Simulation summary

According to DFT (PBEsol), amorphous-phase Ru30Al45C25 (melt-quenched) (remark: some light atoms bonded to each other; not fully relaxed; a learned potential made the glass) has a density of states at the Fermi level of 0.33 states/(eV atom).

According to r2SCAN+rVV10//rev-vdW-DF2, the reaction SiH3Cl* → SiH2Cl* + H* on Co/Si-terminated CoSi(100) precovered with 1.3 iPr-amd per nm² (1.56 nm² cell, iPr-amd: N,N'-diisopropylacetamidinate) (remark: the same calculation in rev-vdW-DF2 missed its lab check on clean surfaces' barriers; it may split as it lands; the slab's lower magnetic state isn't used) has an activation barrier from the adsorbed reactant of 0.33 eV.

According to DFT (PBEsol), palladium grain-boundary diffusion along the CSL Σ5 (310)[001] symmetric tilt boundary in face-centred cubic rhodium (remark: the same calculation in r2SCAN missed its lab check) has a segregation energy from its most stable site in bulk Rh (negative if bound) of -0.36 eV.

According to PBEsol on r2SCAN+rVV10 geometries, a metal–ferroelectric–metal stack (P4mm PbZr0.5Ti0.5O3 (001) film, VN (001) electrodes, short-circuited) (17 cation planes thick, ending in PbO, ordered alloy, rock-salt VN strained to fit the film, abrupt single-domain model) (remark: the same calculation in HSE06 missed its lab check; carriers spilled into the film in r2SCAN+rVV10, so barriers and fields reflect a pinned band edge, not the interface) has an electron barrier (interface that the polarization points away from) of -0.13 eV, an electron barrier (interface that the polarization points toward) of 0.43 eV, a hole barrier (interface that the polarization points away from) of 2.52 eV and a hole barrier (interface that the polarization points toward) of 1.96 eV.

According to DFT (r2SCAN), interstitial hydrogen near the interfaces of SiO2 with the two polar faces of 4H-SiC (model 3) (1.4 Å into the amorphous SiO2 from interface 1, the Si face, (0001), of 4H-SiC against SiO2, bonded to 1 C at charge +1, bonded to 1 C at charge -1) (remark: one site in one model; shallow levels aren't counted; its rebonding leaves an atom further out short of a bond) has a stable charge with the Fermi level at the VBM of 4H-SiC of 1 e and a stable charge with the Fermi level at the CBM of 4H-SiC of -1 e.

According to PBEsol on HSE06 geometries, a Si dangling bond (backed by two O and one Si) with B in place of the Si (charge 0; 1.0 Å into the amorphous SiO2 from the interface; nearest its centre are B at 0.0 Å, O at 1.4 Å and O at 1.4 Å) in a stack of SiO2-covered Si(110) (remark: atoms' shifts narrowly missed their lab check; one small model of the interface) has an initial-state Si 2p binding-energy shift caused by the defect (mean over 2 atoms 3.6 Å from the defect's centre) of -0.01 eV, an initial-state O 1s binding-energy shift caused by the defect (one atom 3.6 Å from the defect's centre) of 0.04 eV, an initial-state O 1s binding-energy shift caused by the defect (one atom 3.7 Å from the defect's centre) of 0.03 eV, an initial-state Si 2p binding-energy shift caused by the defect (one atom 3.8 Å from the defect's centre) of -0.01 eV, an initial-state O 1s binding-energy shift caused by the defect (one atom 3.9 Å from the defect's centre) of -0.01 eV and an initial-state O 1s binding-energy shift caused by the defect (one atom 4.0 Å from the defect's centre, the lower in value of 2 sorts there) of 0.09 eV.

At the G0W0@r2SCAN + r2SCAN relaxation energies level, the point defect Al_i in S3SeZn4 (P-43m) (an ordered alloy) (remark: a lower state may be missing; the host's gap may be too narrow; the guest may have taken a host atom's site; not converged with the cell's size; not checked against measurements) shows a transition level above valence band (+1/-1) of 3.16 eV.

According to DFT (r2SCAN), an O atom (bonded to 2 In, 1 Ga and 1 Zn; 3.02 Å from the defect) at interstitial H (charge -1; as H on metal; nearest metals In at 1.9 Å, In at 2.2 Å, In at 2.7 Å, In at 2.8 Å and Ga at 2.9 Å) in a-In–Ga–Zn–O with cation ratio In:Ga:Zn = 3:2:1 (remark: not checked against measurements; a learned potential made the glass; usually not the lowest form at this charge; without the cell's charged background, about 0.2 eV higher per unit of positive charge; with the core hole its sign may differ) has an initial-state O 1s binding-energy shift (relative to its element's mean in the defect-free film) of -0.20 eV and an initial-state O 1s binding-energy shift (relative to the same atom without the defect) of -0.28 eV.

According to HSE06 on r2SCAN geometries, an In atom (bonded to 5 O; 3.63 Å from the defect) at an O vacancy with one H 2.3 Å away (charge -1; as H on metal; the missing O was bonded to 2 In and 2 Zn; the metals nearest to the vacant site are Zn at 1.6 Å, In at 1.8 Å, Zn at 1.9 Å, In at 2.3 Å and Ga at 3.4 Å) in amorphous InGaZnO4 cooled from the melt at 270 K/ps (remark: such values missed their lab check, which had only other elements; a learned potential made the glass; it may ionize in a larger cell; metals trap two of the electrons, and in HSE06 such forms are almost never as stable as charge +1) has a quadrupole coupling C_Q of ¹¹⁵In of -248 MHz.

According to DD-PBE0 on HSE06 geometries, Cl on C's site next to Ti on Si's site in 4H-SiC (P63mc) (4H polytype, charge 0, spin 1/2, on the quasi-cubic site of C and the quasi-cubic site of Si, about Cs symmetry, nucleus: Si with 4 C at 1.83 to 1.90 Å, 3.23 Å from the atom with the most spin, mean of 2 alike) (remark: the ground state is unsure) has a net spin on the atom (in its Voronoi cell) of 0.006 electrons.

At the hybrid DFT (HSE06) level, Zn_Al near the a-Al2O3/a-InGaZn4O7 interface (1.9 Å into the amorphous Al2O3 from interface 2, at a site bonded to 5 O) (remark: one site in one model; shallow levels aren't counted) shows a stable charge with the Fermi level at the VBM of amorphous InGaZn4O7 of 1 e and a stable charge with the Fermi level at the CBM of amorphous InGaZn4O7 of -1 e.

At the DFT (PBEsol) level, the band of the C-N stretch of N bonded to C and Mo (mixed with the rock of CH3 bonded to C; skeletal bend at C bonded to three C and N; the lower in wavenumber of 2 such; one mode per cell) at the reacting site after the step N-H* + Mo(NtBu)2(NMe2)2 → N-Mo(NtBu)2(NMe2)* + HNMe2 on β-Si3N4(0001) with surface densities of 6.0 nm⁻² for NH2 and 6.0 nm⁻² for NH (1.5 nm² cell) (remark: such values missed their lab check in r2SCAN+rVV10; the product may have lower forms) shows a harmonic wavenumber of 1187 cm-1.

According to DFT (r2SCAN), the yttrium oxide Y2O3 (Ia-3) (bixbyite-type structure, in shear on (011) along [100], other stresses relaxed) (remark: this method missed its lab check; earlier instabilities weren't tested) has an ideal shear strength (first peak of the true stress) of 14.1 GPa.

According to LAK on r2SCAN geometries, a Ga atom (bonded to 6 O; to 5 O without the defect; 2.40 Å from the defect) at interstitial H (charge -1; as a hydroxyl; nearest metals Ga at 2.4 Å, Zn at 2.5 Å, In at 2.6 Å, Zn at 2.8 Å and Zn at 2.8 Å) in a-In–Ga–Zn–O with cation ratio In:Ga:Zn = 1:3:2 (remark: such values missed their lab check; a learned potential made the glass; metals trap two of the electrons, and in HSE06 such forms are almost never as stable as charge +1) has a quadrupole coupling C_Q of ⁷¹Ga of -13.0 MHz.

At the r2SCAN+rVV10 level, germanium-doped wurtzite ZnO (4.17% of the cation sites) with 4.17% compensating cation vacancies (stress-free, one quasi-random Zn44Ge2O48 cell, uniform polarization reversal through the layered hexagonal structure) shows a volume per cation site (at the transition state) of 22.29 Å³, a c/a ratio (at the transition state) of 1.302 and a computed band gap (at the transition state) of 1.2 eV.

At the G0W0@ωB97X-D3(BJ)//ωB97X-D3(BJ) level, gaseous PbO2 (name: lead dioxide) shows a binding energy of occupied level 1 (counted from the highest, with levels of like energy grouped) of 10.8 eV.

According to r2SCAN+rVV10, a Hf monomer at a close-packed step on Nb(110) (remark: this method missed its lab check on metal adatoms; the slab's magnetism may be an artefact) has an adsorption energy at the step's foot, from the free atom (negative if bound) of -6.662 eV.

According to TASK, a near-interface V_Si in the HfO2/SiO2/Si(110) gate stack (6.5 Å into the Si from interface 4, the lower (110) face of Si against SiO2, at a site bonded to 4 Si) (remark: one site in one model; a nearby site is lower; a lower state of another sort isn't counted; the same calculation in HSE06 missed its lab check) has a transition level above valence band of Si (0/-1) of 0.54 eV and a transition level above valence band of Si (-1/-2) of 0.83 eV.

According to BEEF-vdW on rev-vdW-DF2 geometries, an ordered monolayer of the thiol C11H24OS (R-SH → RS* + ½ H2, R = 11-hydroxyundecyl) on pristine (111) facet of Ag (4.63 molecules per nm², 1 per cell) (remark: not checked against measurements) has a work function of the uncoated surface of 4.65 eV.

According to HSE06 ΔSCF on r2SCAN+rVV10 geometries, a surface Zr atom (bonded to 6 O, and to F of the adsorbate; 0.8 Å below the adsorbate-free surface's top heavy atom; one of 2 alike) beside intact adsorbed ClF3 on bare (-111) surface of monoclinic ZrO2 (coverage 0.75 per nm²) (remark: its lab check passed, but had no case like this; its calibration, in a metal, may not carry over; at best metastable, as a reacted form is lower; less sure for a transition metal in a compound) has a core-level Zr 3d5/2 binding energy (from the vacuum level of the adsorbate-free surface, calibrated to one measured line) of 186.73 eV.

At the harmonic transition-state theory on r2SCAN+rVV10//rev-vdW-DF2 level, the reaction Ti(N(CH3)2)Cl* → TiCl* + N(CH3)2* on N/Ti-terminated TiN(100) (remark: the same calculation in rev-vdW-DF2 missed its lab check on barriers; an earlier saddle may be higher) shows a log10 of the forward rate constant in s⁻¹ (200 °C) of -5.4, a log10 of the forward rate constant in s⁻¹ (300 °C) of -2.1, a log10 of the forward rate constant in s⁻¹ (400 °C) of 0.2 and a log10 of the backward rate constant in s⁻¹ (300 °C, per site at unit coverages) of 11.0.

At the r2SCAN-D4//ωB97X-D3(BJ) level, the reactant complex of the gas-phase insertion MoH2(EtCp)2 + SiH2 → MoH(EtCp)2(SiH3) (singlet) (remark: not checked against measurements) shows an enthalpy at 298 K relative to the separated reactants of -128.9 kJ/mol.

According to optB88-vdW on rev-vdW-DF2 geometries, an ordered monolayer of the alcohol C10H5F17O (R-OH → RO* + H*, R = 1H,1H,2H,2H-perfluorodecyl, H* on a surface anion) on bare wurtzite ZnO(10-10) (1.99 molecules per nm², 1 per cell) (remark: not checked against measurements) has a reaction energy per molecule (from the uncoated surface and the gas, negative if favourable) of -2.59 eV.

According to DFT (r2SCAN), an extra P atom in amorphous ZrB2 (relaxed from the largest voids, mean over sites) (remark: a learned potential made the glass) has a Bader charge of P (at the easiest hop's saddle) of -1.12 e, a Bader volume of P (at the easiest hop's saddle) of 18.1 Å³, a magnetic moment of P (at the easiest hop's saddle) of 0 μB and a distance from P to its nearest atom (at the easiest hop's saddle) of 1.89 Å.

At the ωB97X-D3(BJ) level, the homogeneous gas reaction in which MoI4 oxidatively adds CH4 to afford MoH(CH3)I4 shows a reaction entropy at 298 K and 1 bar of -135.2 J/(mol K) and a zero-point contribution to the reaction enthalpy of 2.2 kJ/mol.

According to G0W0@r2SCAN + r2SCAN+rVV10 relaxation energies, the point defect P_i in magnesium cadmium telluride Mg3CdTe4 (P-43m) (an ordered alloy) (remark: a lower state may be missing; the guest may have taken a host atom's site; spin-orbit coupling matters here, and is left out; a charge may not be stable; an unsure finite-size correction; the host's gap may be too narrow; not converged with the cell's size; not checked against measurements) has a transition level above valence band (+3/+1) of 0.47 eV.

According to r2SCAN+rVV10, Hf0.5Zr0.5O2 (polar orthorhombic, No. 29) doped with Y and Ta on 6.25% and 6.25% of the cation sites respectively ((001) film at 0% biaxial strain, one quasi-random Hf14Zr14Y2Ta2O64 cell, lowest unconstrained path found for polarization reversal in 32 formula units) (remark: not checked against measurements) has a switching barrier of 36.8 meV per formula unit.

According to rev-vdW-DF2, an ordered monolayer of the amine C12H27N (R-NH2 → RNH2*, R = dodecyl) on pristine (110) facet of Ta (4.35 molecules per nm², 1 per cell) (remark: not checked against measurements) has a reaction energy per molecule (from the uncoated surface and the gas, negative if favourable) of -1.90 eV, a reaction energy per area (from the uncoated surface and the gas, negative if favourable) of -8.3 eV/nm² and a work function of the uncoated surface of 4.98 eV.

According to r2SCAN ΔSCF, the (Li_Ga–Al_Ga) defect complex in beta-Ga2O3 (C2/m) (charge -2, on the Ga site with 6 O at 1.94 to 2.07 Å, atom: Li with 6 O at 1.97 to 2.29 Å, part of the defect) (remark: such values missed their lab check, which had only other elements) has a core-level Li 1s binding-energy shift (relative to Li on Ga's site at charge -2) of 0.03 eV, an initial-state part of the Li 1s shift (relative to Li on Ga's site at charge -2) of 0.02 eV and a final-state (screening) part of the Li 1s shift (relative to Li on Ga's site at charge -2) of 0.01 eV.

According to RPBE//r2SCAN+rVV10, the ligand transfer F* + SiBr4 → Br* + SiFBr3, which hands Br to a top Mg atom (originally bonded to 5 F) on MgF2(110) facet (1.58 nm² cell) (remark: not checked against measurements; the ligand ends on another atom) has a reaction energy (from the most strongly bound state found to the separated products) of 0.00 eV.

According to rev-vdW-DF2, Me-amd* + SiI3* formation from SiI3N(C(CH3)(NCH3))(CH3)* on (110)-oriented, Co/Si-terminated CoSi2 (Me-amd: N,N'-dimethylacetamidinate) (remark: this method missed its lab check; the saddle is mainly another motion than the bond's breaking; further bonds break past the saddle) has an energy of the transition state relative to the gas-phase reactant of -0.64 eV.

At the DD-RSH-CAM level, the point defect Cr_i in Al4AsSb3 (P-43m) (an ordered alloy) (remark: a lower state may be missing; a further charge may be stable; this method missed its lab check) shows a lowest stable charge of 0.00 e.